| Crystal | Symmetry | System | Method | Result |
|---|---|---|---|---|
| monoclinic hafnium oxide | - | $\mathrm{F_{O}}$-$\mathrm{Ca_{Hf}}$ associate | hybrid DFT (HSE06) | net spin moment (charge -1) 0 μB |
| wurtzite gallium nitride | P6$_{3}$mc | $\mathrm{Fe_{Ga}}$-$\mathrm{Be_{Ga}}$ associate | hybrid DFT (HSE06) | net spin moment (charge +1) 3 μB; net spin moment (charge 0) 4 μB; net spin moment (charge -1) 5 μB; net spin moment (charge -2) 4 μB |